We ran r²SCAN with HSE06 band edges on a substitutional Sr impurity at the Si site (Sr_Si) in beta-silicon carbide (μi = μi(pure element) for every species) (remark: not converged with the cell's size; not checked against measurements) and found that its defect formation energy E^f for a mid-gap Fermi level is 7.78 eV and its most stable charge state with the Fermi level at midgap is 1 e. We ran HSE06 on Fe at an interstitial site (Fe_i) in B-tantala (μi = μi(pure element) for every species) (remark: a lower state may be missing; a hybrid suits this metal reservoir poorly; not checked against measurements) and found that its defect formation energy E^f for a mid-gap Fermi level is -2.09 eV, its most stable charge state with the Fermi level at midgap is 3 e, its E_f(q = +3, EF = E_VBM) is -9.23 eV, its E_f(q = +2, EF = E_VBM) is -6.64 eV, its E_f(q = +1, EF = E_VBM) is -2.43 eV and its E_f(q = 0, EF = E_VBM) is 2.06 eV.